DFT results

monoclinic (P21/c) HfO2 with Ca on 3.12% of the cation sites and compensating vacancies on 1.56% of the O sites, stress-free, one quasi-random Hf31CaO63 cell by r2SCAN+rVV10 => crystal density 9.917 g cm⁻³, effective IR-active phonon frequency 343 1/cm
low quartz (SiO2), defect pair of boron on the silicon site and carbon on the silicon site, charge 0, spin 1/2, about C1 symmetry, nucleus: Si with 4 O at 1.61 to 1.62 Å, 4.08 Å from the atom with the most spin by PBEsol on HSE06 geometries => Voronoi spin population of the atom 0.002 electrons
gaseous IrO2(OH)⁻, doublet, anion of: hydroxodioxoiridium by ωB97X-D3(BJ) => Hirshfeld partial charge on iridium 0.17 e, Hirshfeld charge on each terminal O atom bonded to the central Ir -0.45 e, net Hirshfeld charge of the hydroxide ligand -0.26 e, Ir Hirshfeld spin population 0.55, Hirshfeld atomic spin population of each lone oxygen atom on the central iridium 0.23, Hirshfeld spin on the coordinated OH group -0.01
polar Pca2₁ phase of Hf0.5Zr0.5O2 with 12.5 cat.% In and 12.5 cat.% Ta, stress-free boundary conditions, one quasirandom Hf12Zr12In4Ta4O64 simulation cell, whole-cell polarization switching that swaps polar and spacer layers by HSE06 on r2SCAN+rVV10 geometries => theoretical E_gap (at the transition state) 5.6 eV
the reaction NH3* + F* → NH2* + HF* on Al-terminated RuAl(100) by r2SCAN+rVV10//rev-vdW-DF2 (remark: not checked against measurements) => ΔE_rxn (species adsorbed separately) 1.65 eV
reaction 1/2 [RhCl(PF3)2]2(g) + 3/2 [Al(CH3)2Cl]2(g) + 2 H2(g) → RhAl(s) + 2 Al(CH3)Cl2(g) + 2 PF3(g) + 4 CH4(g) by CCSD(T) with measured sublimation enthalpies and rev-vdW-DF2's formation energy of the solid => ΔH(298 K) of reaction -2.44 eV
NiAl(110) with 1.1 F per nm² on its terrace, etch step *Ni + *F → NiF(g) (the Ni is an adatom, and takes F from the terrace), 0.92 nm² supercell by r2SCAN+rVV10 (remark: another form of the site takes a further ligand with no barrier; the open-shell product is less sure) => ΔE_ZPE for the reaction to the separated products -0.03 eV
amorphous indium zinc oxide with an atomic In:Zn ratio of 1:3, O atom (bonded to 1 In and 3 Zn at 2.01 to 2.16 Å), no defects, quench #1 by HSE06 on r2SCAN geometries (remark: such values missed their lab check; a learned potential made the glass) => ¹⁷O quadrupole coupling constant (C_Q) 2.05 MHz
amorphous Al2O3 with 7.2 OH/nm², reaction GeH4 → GeH3* + H*, surface cell area 1.11 nm² by ωB97M-V//r2SCAN+rVV10 (remark: not checked against measurements; one patch of a glass that a learned potential made; the slab has a lower form) => energy change of reaction from isolated reactants to adsorbed products 0.75 eV
pristine Ru(0001), reaction MoCl5 → MoCl4* + Cl* at a full inhibitor layer of acetylacetone (enol) (bound by Hacac → C5H7O2* + ½ H2; 2.5 per nm²), 1.57 nm² supercell, gas pressure 10 Pa by transition-state theory on rev-vdW-DF2//r2SCAN+rVV10 (remark: not checked against measurements; from a constrained structure, not a true saddle; its electronic state is in doubt; the adsorbed precursor is ionized, so this holds only at about one per cell; the inhibitors move aside, over an unknown barrier; the rate leaves out the wait in a deeper state, so may be far too fast; the top may be a constrained point on the way into the layer; with estimated vibrations) => log₁₀ of the net reaction rate per surface site (s⁻¹) at 250 °C, side reactions ignored 4.1, log₁₀ of the net reaction rate per surface site (s⁻¹) at 400 °C, side reactions ignored 3.9, log₁₀ of the net reaction rate per surface site (s⁻¹) at 550 °C, side reactions ignored 3.4
transition state of the gas-phase ligand exchange Ni(CH2CHCH2)Cp + Al(CH3)3 → Ni(CH2CHCH2)(CH3) + Al(CH3)2Cp, reaction step 1 of 2 on the singlet potential energy surface by ωB97X-D3(BJ) => abs(ν_imag) 129 1/cm, net charge of the first reactant fragment from Hirshfeld population analysis 0.23 e
H⁻ + SiH⁺ ion-pair channel of gas-phase SiH2 under electron impact by CCSD(T)//ωB97X-D3(BJ) (remark: not checked against measurements) => thermodynamic energy threshold E_thr at 0 K 10.44 eV